Hf-Co-Ga compound Hf2Co2Ga (space group P4/mbm, no. 127) by r²SCAN -> transport spin polarization (negative if minority spins dominate) 0.00 %, smallest principal value of the plasma frequency tensor 2.45 eV, plasma frequency maximized over polarization directions 3.65 eV, ρλ product 18.4 10⁻¹⁶ Ω m², resistivity–mean free path product along the most favorable axis 13.6 10⁻¹⁶ Ω m², ρ × λ (worst-case axis) 22.5 10⁻¹⁶ Ω m²
Fe-Al compound FeAl6 (space group Cmcm, no. 63) by r²SCAN -> transport spin polarization (negative if minority spins dominate) 0.00 %, smallest principal value of the plasma frequency tensor 1.81 eV, plasma frequency maximized over polarization directions 4.02 eV, ρλ product 22.8 10⁻¹⁶ Ω m², resistivity–mean free path product along the most favorable axis 16.4 10⁻¹⁶ Ω m², ρ × λ (worst-case axis) 59.1 10⁻¹⁶ Ω m²
Fe3Co7 (space group P4/mmm) by r²SCAN -> transport spin polarization (negative if minority spins dominate) 69 %, smallest principal value of the plasma frequency tensor 6.88 eV, plasma frequency maximized over polarization directions 6.91 eV, ρλ product 7.5 10⁻¹⁶ Ω m², resistivity–mean free path product along the most favorable axis 6.7 10⁻¹⁶ Ω m², ρ × λ (worst-case axis) 9.9 10⁻¹⁶ Ω m²
Cu-Al-Sn compound Cu15Al4Sn (space group P4/m, no. 83) by r²SCAN -> transport spin polarization (negative if minority spins dominate) 0.00 %, smallest principal value of the plasma frequency tensor 7.16 eV, plasma frequency maximized over polarization directions 7.38 eV, ρλ product 9.4 10⁻¹⁶ Ω m², resistivity–mean free path product along the most favorable axis 9.2 10⁻¹⁶ Ω m², ρ × λ (worst-case axis) 9.5 10⁻¹⁶ Ω m²
Rh5Ge3 (rhodium germanide) (space group Pbam, no. 55) by r²SCAN -> transport spin polarization (negative if minority spins dominate) 0.00 %, smallest principal value of the plasma frequency tensor 1.97 eV, plasma frequency maximized over polarization directions 2.82 eV, ρλ product 20.1 10⁻¹⁶ Ω m², resistivity–mean free path product along the most favorable axis 16.2 10⁻¹⁶ Ω m², ρ × λ (worst-case axis) 29.5 10⁻¹⁶ Ω m²
CsCl-type LuIr by r²SCAN -> transport spin polarization (negative if minority spins dominate) 0.00 %, smallest principal value of the plasma frequency tensor 3.91 eV, plasma frequency maximized over polarization directions 3.91 eV, ρλ product 20.0 10⁻¹⁶ Ω m², resistivity–mean free path product along the most favorable axis 20.0 10⁻¹⁶ Ω m², ρ × λ (worst-case axis) 20.0 10⁻¹⁶ Ω m²